First-principles data

Within optB86b-vdW, a Sb atom occupying a Ge lattice site (SbGe) (site 2 of 3) in TiGe₃O₈ (No. 47) (1-in-9 replacement) (remark: doubtful) is found to have a M_tot per cell of 0.001 Bohr magnetons and a highest spin moment of any atom of 0.000 Bohr magnetons.

A Te atom occupying a Si lattice site (TeSi) (site 1 of 3) in moissanite-6H (carborundum) (1-in-24 replacement) was studied in hybrid DFT (HSE06) (remark: doubtful), where its M_tot per cell equals 0.000 Bohr magnetons.

A neutral native Mn interstitial (Mnᵢ) in MgMnCo₃O₈ (No. 5) (cell size N_atoms = 26) was studied in PBEsol0, where its M_tot per cell equals 11 Bohr magnetons and its highest spin moment of any atom equals 3.728 Bohr magnetons.

A Zn atom occupying an Ag lattice site (ZnAg) in silver lanthanum double molybdate (No. 82) (1-in-4 replacement) was studied in DFT-PBEsol (remark: doubtful), where its M_tot per cell equals 0.333 Bohr magnetons and its highest spin moment of any atom equals 0.047 Bohr magnetons.

Within rev-vdW-DF2, a Bi atom occupying a Se lattice site (BiSe) in CsPSSe₂ (No. 71) (1-in-16 replacement) is found to have a M_tot per cell of 0.999 Bohr magnetons and a highest spin moment of any atom of 0.352 Bohr magnetons.

A Cl atom occupying an O lattice site (ClO) in GaPOS₃ (No. 1) (x_Cl = 16.7%) was studied in PBEsol+D3, where its M_tot per cell equals 1 Bohr magnetons and its highest spin moment of any atom equals 0.347 Bohr magnetons.

Within DFT (r2SCAN), a Si atom occupying an O lattice site (SiO) (next to 4 Ca) in pyrochlore calcium pyroniobate (1-in-28 replacement) (remark: doubtful: the moment doesn't fit the electron count, so bands are partly filled on this k-mesh) is found to have a M_tot per cell of 2.222 Bohr magnetons and a highest spin moment of any atom of 0.605 Bohr magnetons.

Sn substituting for P in Zn2MnPN4 (Fmm2) (1 in 4) was studied in TM (remark: doubtful), where its M_tot per cell equals 0.156 Bohr magnetons and its highest spin moment of any atom equals 3.754 Bohr magnetons.

Within hybrid DFT (HSE06), a neutral O interstitial defect (Oᵢ) in Pt₃Ni₅ (No. 65) (cell size N_atoms = 32) (remark: doubtful) is found to have a M_tot per cell of 26.52 Bohr magnetons.

A neutral vacancy on the Sr sublattice (VSr) in Sr₂CaMoN₄ (No. 31) (cell size N_atoms = 32) was studied in DFT-PBEsol, where its M_tot per cell equals 2 Bohr magnetons and its highest spin moment of any atom equals 0.242 Bohr magnetons.

Within HSEsol, a neutral Ti-on-vanadium antisite (Ti(V)) in Hf₂TiV₂S₁₀ (No. 164) (cell size N_atoms = 45) is found to have a M_tot per cell of 5.001 Bohr magnetons and a highest spin moment of any atom of 1.189 Bohr magnetons.

A Ta atom occupying an Y lattice site (TaY) in β-YDS (No. 12) (1-in-6 replacement) was studied in r2SCAN+rVV10, where its M_tot per cell equals 2 Bohr magnetons and its highest spin moment of any atom equals 1.006 Bohr magnetons.

Within DFT (r2SCAN), a Mn atom occupying a Mo lattice site (MnMo) in RbMo₃S₃ (No. 176) (x_Mn = 8.33%) (remark: doubtful: the moment doesn't fit the electron count, so bands are partly filled on this k-mesh) is found to have a M_tot per cell of 1.667 Bohr magnetons and a highest spin moment of any atom of 2.584 Bohr magnetons.

Within WC, a Re atom occupying a Zn lattice site (ReZn) in sphalerite (zinc(II) sulfide) (x_Re = 6.25%) is found to have a M_tot per cell of 0.926 Bohr magnetons and a highest spin moment of any atom of 0.454 Bohr magnetons.

Within r2SCAN+rVV10, a Ni atom occupying a C lattice site (NiC) in copper(I) tetracyanoborate (No. 215) (1-in-16 replacement) is found to have a M_tot per cell of 2 Bohr magnetons and a highest spin moment of any atom of 0.773 Bohr magnetons.

Within r2SCAN+D3(BJ)-ATM, a neutral vacancy on the As sublattice (VAs) (site 3 of 7) in In₅Ga₂As₇ (No. 160) (cell size N_atoms = 42) (remark: doubtful: the moment doesn't fit the electron count, so bands are partly filled on this k-mesh) is found to have a M_tot per cell of 0.556 Bohr magnetons and a highest spin moment of any atom of 0.060 Bohr magnetons.

Within r2SCAN+rVV10, a Ba atom occupying a Rb lattice site (BaRb) (10-fold site) in Rb₅CoTeO₂ (No. 123) (1-in-20 replacement) (remark: doubtful: the moment doesn't fit the electron count, so bands are partly filled on this k-mesh) is found to have a M_tot per cell of 8.5 Bohr magnetons and a highest spin moment of any atom of 1.783 Bohr magnetons.

A neutral O vacancy (4-fold site) in CsFeMo2O8 (P-3) (36-atom cell) was studied in r2SCAN+rVV10 (remark: not the ground state; doubtful: the cell isn't fully relaxed), where its M_tot per cell equals 13 Bohr magnetons and its highest spin moment of any atom equals 3.942 Bohr magnetons.

Within DFT (r2SCAN), a Zn atom occupying a Ge lattice site (ZnGe) in cristobalite-like germanium(IV) selenide (No. 122) (x_Zn = 6.25%) (remark: doubtful: the moment doesn't fit the electron count, so bands are partly filled on this k-mesh) is found to have a M_tot per cell of 1.748 Bohr magnetons and a highest spin moment of any atom of 0.154 Bohr magnetons.

Within r2SCAN+D3(BJ)-ATM, a Cu atom occupying a Mg lattice site (CuMg) in wolframite-type magnesium wolframate (1-in-4 replacement) is found to have a M_tot per cell of 1 Bohr magnetons and a highest spin moment of any atom of 0.723 Bohr magnetons.

An Al atom occupying a Mo lattice site (AlMo) in scheelite-type strontium molybdate(VI) (No. 88) (1-in-4 replacement) was studied in PBEsol+SOC, where its M_tot per cell equals 2.999 Bohr magnetons, its highest spin moment of any atom equals 0.557 Bohr magnetons and its maximum on-site orbital magnetic moment (absolute value) equals 0.004 Bohr magnetons.

Within MS0, Fe substituting for Ge in AgGeSiP3 (Cm) (25% Fe) (remark: doubtful) is found to have a M_tot per cell of 0.804 Bohr magnetons and a highest spin moment of any atom of 0.973 Bohr magnetons.

A Ce atom occupying an Y lattice site (CeY) in fergusonite yttrium orthotantalate (No. 15) (1-in-4 replacement) was studied in DFT-PBEsol, where its M_tot per cell equals 1 Bohr magnetons and its highest spin moment of any atom equals 0.822 Bohr magnetons.

Within DFT-PBEsol, a Sb atom occupying a S lattice site (SbS) (site 1 of 3) in indium sulphide (No. 141) (1-in-24 replacement) (remark: doubtful) is found to have a M_tot per cell of 0.110 Bohr magnetons and a highest spin moment of any atom of 0.033 Bohr magnetons.

A Ti atom occupying a Mo lattice site (TiMo) in wolframite-type nickel(II) molybdate (No. 13) (1-in-8 replacement) was studied in DFT (LDA) (remark: not the ground state), where its M_tot per cell equals 14.1 Bohr magnetons and its highest spin moment of any atom equals 1.439 Bohr magnetons.

Within DFT (r2SCAN), a Cu atom occupying a Ga lattice site (CuGa) (site 2 of 2) in β-gallium sesquiselenide (No. 9) (1-in-12 replacement) (remark: doubtful) is found to have a M_tot per cell of 0.110 Bohr magnetons and a highest spin moment of any atom of 0.112 Bohr magnetons.

A neutral vacancy on the Cs sublattice (VCs) in ordered Cs₀.₅Rb₀.₅S (No. 44) (cell size N_atoms = 32) was studied in r2SCAN+rVV10 (remark: doubtful: the moment doesn't fit the electron count, so bands are partly filled on this k-mesh), where its M_tot per cell equals 0.840 Bohr magnetons and its highest spin moment of any atom equals 0.081 Bohr magnetons.

A neutral vacancy on the N sublattice (VN) (2-fold site) in HPN₂ (No. 19) (cell size N_atoms = 32) was studied in DFT (r2SCAN), where its M_tot per cell equals 1 Bohr magnetons and its highest spin moment of any atom equals 0.130 Bohr magnetons.

Within CAM-B3LYP, a Lu atom occupying a Ba lattice site (LuBa) in BaCa₂ZnSe₄ (No. 63) (x_Lu = 25%) (remark: doubtful) is found to have a M_tot per cell of 0.000 Bohr magnetons and a highest spin moment of any atom of 0.000 Bohr magnetons.

A Rh atom occupying a Hf lattice site (RhHf) in tetragonal strontium hafnium oxide (No. 140) (1-in-6 replacement) was studied in PBEsol+SOC, where its M_tot per cell equals 0.979 Bohr magnetons, its highest spin moment of any atom equals 0.541 Bohr magnetons and its maximum on-site orbital magnetic moment (absolute value) equals 0.177 Bohr magnetons.

Within hybrid DFT (HSE06), a Sn atom occupying an As lattice site (SnAs) in AgAl₃As₂Se₂ (No. 115) (1-in-8 replacement) (remark: doubtful) is found to have a M_tot per cell of 0.999 Bohr magnetons.

Within r2SCAN+D3(BJ), a S atom occupying an I lattice site (SI) in ordered CsBr₀.₆I₀.₄ (No. 12) (1-in-6 replacement) is found to have a M_tot per cell of 1 Bohr magnetons and a highest spin moment of any atom of 0.918 Bohr magnetons.